Calculated properties

Q: What does DFT (r2SCAN) give for hexagonal Ti3Zn (P63/mmc) (remark: the magnetic order is undecided)?
A: The net spin moment is 0.25 μB/atom.

Task: estimate the DFT (r2SCAN) result for the (0001) rhombohedral Fe3Rh4Si surface (R-3m).
Answer: E_surf 2.05 J/m²

Q: What does DFT (r2SCAN) give for the (10-12) trigonal Sc3AgGa2 surface (P-3m1)?
A: The E_surf is 1.63 J/m².

Task: estimate the DFT (r2SCAN) result for the (10-11) rhombohedral Sr4FeO6 surface (R-3c).
Answer: E_surf 0.88 J/m²

Q: What does DFT (r2SCAN) give for orthorhombic ScVO3 (Ibca)?
A: The B0 is 197 GPa.

Q: What does r2SCAN+rVV10 give for tetragonal Ga2BiP (I-42d)?
A: The net spin moment is 0.00 μB/atom.

Task: estimate the r2SCAN+rVV10 result for RaCa3Ti4O12 (I4mm).
Answer: density ρ 4.88 g/cm³, formation energy ΔEcp relative to the most competing phases 59 meV per atom and atomisation energy per atom 6.53 eV per atom

Q: What does r2SCAN+rVV10 give for monoclinic Sc5Te8 (C2/m) (face: (2 0 -1))?
A: The minimum surface energy among terminations of the (20−1) plane is 0.41 J/m².

Task: estimate the DFT (r2SCAN) result for hexagonal Sc6As2S (P-62m).
Answer: shear modulus G 64 GPa and E-modulus 156 GPa

Task: estimate the DFT (r2SCAN) result for the (012) surface of Ti2GeSi3 (Pmmn).
Answer: WF 4.86 eV

Q: What does DFT (r2SCAN) give for Cu16Fe8Si7AsSe32 (C2)?
A: The density ρ is 5.21 g/cm³, the formation energy ΔEcp relative to the most competing phases is 40 meV per atom, the atomisation energy per atom is 3.73 eV per atom and the DOS at the Fermi level is 0.00 per eV per atom.

Q: What does DFT (r2SCAN) give for monoclinic Au8Sc7NbS16 (C2/m)?
A: The B0 is 71 GPa.